First-principles data

Formula, Space group, Case, Functional, Surface energy [J/m2]
ScNi4As2, P42/mnm, "(2 0 1)-oriented surface, no spin", DFT-r2SCAN, 1.57
RbTaO3 (rubidium tantalate), P63/mmc, (11-20)-oriented surface, DFT-r2SCAN, 0.58
MgCd2O3, Cmc21, (3 1 0)-oriented surface, DFT-r2SCAN, 1.09
K2BaSiTe4, I-42m, (1 1 0)-oriented surface, r2SCAN+rVV10, 0.33